Within r2SCAN+rVV10, MoO2Cl2 adsorbed on a full inhibitor layer of acetic acid (bound by AcOH + OH* → C2H3O2* + H2O; 5.4 per nm²) on amorphous Al₂O₃ with 7.2 OH per 100 Å² of surface (simulation cell cross-section 1.11 nm²) (remark: one patch of a glass that a learned potential made; the reference layer relaxed to a lower form; the slab has a lower form) is found to have a d_min(Mo_molecule–O_inhibitor) of 2.19 Å, a height of the precursor Mo atom above the topmost heavy atom of the undisturbed layer of 1.4 Å and a net Bader charge of the adsorbed molecule of -0.11 e.
MoCl5 adsorbed on a full inhibitor layer of benzoic acid (bound by PhCOOH + OH* → C7H5O2* + H2O; 3.4 per nm²), less one molecule per cell, on amorphous SiO₂ with 4.1 OH per 100 Å² of surface (simulation cell cross-section 1.45 nm²) was studied in r2SCAN+rVV10 (remark: one patch of a glass that a learned potential made; the slab has a lower form), where its d_min(Mo_molecule–O_inhibitor) equals 2.17 Å, its height of the precursor Mo atom above the topmost heavy atom of the undisturbed layer equals -1.8 Å and its net Bader charge of the adsorbed molecule equals -0.08 e.